Cu2O4Tl (space group #15) by r²SCAN => electron density of states mass 1.3 m_e, effective density of conduction states at 300 K 3.7e+19 per cm³, distance to the next conduction band of its spin 0.40 eV, hole mass 4.1 m_e, hole density of states mass 9.2 m_e, effective density of valence states at 300 K 7e+20 per cm³
Cu5In2Ti (space group #123) by r²SCAN => volume 14.5 Å³/atom
RbY2AgTe4 (space group Cmcm) by r2SCAN+rVV10 => energy above hull 19 meV/atom, cohesive energy 4.20 eV/atom, density 5.57 g/cm³, formation energy with spin-orbit coupling -1.351 eV/atom
Li2Na2NiO6Te (space group #5) by r2SCAN+U => field gradient Vzz (Ni) 3.09 ×10²¹ V/m², field gradient's asymmetry (Ni) 0.15, quadrupole coupling size (Ni) 12.1 MHz, highest NQR line (Ni) 6.08 MHz, field gradient Vzz (Te) 0.93 ×10²¹ V/m², field gradient's asymmetry (Te) 0.87
Ba2IrO6Zr (space group #225) by r²SCAN => absorption of a small sphere in water (400 to 700 nm) 2.3 μm²/μm³, absorption of a small sphere in water (700 to 1350 nm) 1.0 μm²/μm³
Cs2PaCl2F4 (space group C2/m) by r2SCAN+rVV10 => hole mass (along c) 27 m_e
In4Ir2Zn (space group #166) by r²SCAN => nearest neighbours (Ir–Zn) 2.46 Å, nearest neighbours (Ir–In) 2.70 Å
MgCu2P4 (space group Fddd) by r²SCAN => elastic constant (C44) 64.9 GPa, elastic constant (C55) 31.8 GPa, elastic constant (C66) 49.2 GPa
Cl2ITl (space group #194) by r2SCAN+rVV10 => nearest neighbours (I–Cl) 2.57 Å, nearest neighbours (Tl–Cl) 3.18 Å
C4O2SCl4 (space group C2/c) by r2SCAN+rVV10 => electrons per atom (filled shells, Cl 3p) 4.9, band centre from the valence band top (filled shells, Cl 3p) -3.73 eV
Bi2O3 (space group Pbcn) by r2SCAN+rVV10 => electrons per atom (filled shells, Bi 6s) 1.7, band centre from the valence band top (filled shells, Bi 6s) -8.55 eV, electrons per atom (filled shells, Bi 6p) 1.4, band centre from the valence band top (filled shells, Bi 6p) -3.57 eV, electrons per atom (filled shells, O 2p) 5.0, band centre from the valence band top (filled shells, O 2p) -2.62 eV
LaLiN4Th2 (space group #63) by HSE => computed least direct gap 1.91 eV, computed band gap with spin-orbit coupling 1.24 eV, computed least direct gap with spin-orbit coupling 1.63 eV
BaFeMn2O9Si2 (space group #5) by HSE => sizes of the largest moments within atomic spheres (Mn) 4.27 μB, sizes of the largest moments within atomic spheres (Fe) 3.89 μB, sizes of the largest moments within atomic spheres (O) 0.17 μB
AgNpRbTe3 (space group #63) by r2SCAN+rVV10 shifted to the HSE06 gap => refractive index at long wavelengths 2.83, electronic permittivity 8.00, refractive index at 589 nm 2.92, birefringence at long wavelengths 0.397, birefringence at 589 nm 0.531, onset of direct absorption at 1 per μm 1.56 eV
Co4Rh (space group I4/m) by r²SCAN => permittivity at 633 nm (ε1) -7.4, permittivity at 633 nm (ε2) 24
Hf5Ni2Ir (space group I4/mcm) by r²SCAN => resistivity times mean free path along worst axis 35.3 ×10⁻¹⁶ Ω m²